Calculated properties

DFT (PBEsol) run on VTa2NbC4 (R3m), (11-20) surface, 7.7 Å film finished: work function Φ = 4.2 eV
r2SCAN meta-GGA run on alpha-MoB2 (P6/mmm), Ta-on-Mo substitution, 1 of 8 replaced finished: near-Fermi-level density of states (DOS, window half-width ≈ 0.4 eV) = 0.455 states/eV per atom
PBEsol+DMFT run on Fe3PtN (R-3m), O-on-N substitution, 1 of 7 replaced finished: largest lasting magnetic moment of any d shell in the paramagnetic regime = 2.258 μ_B, instantaneous d-shell moment (maximum over sites) = 2.636 μ_B
HSE06 hybrid DFT run on WGa4 (Im-3m), Hf-on-W substitution, 1 of 5 replaced finished: computed energy separation between the highest filled and lowest empty states = 0.000 eV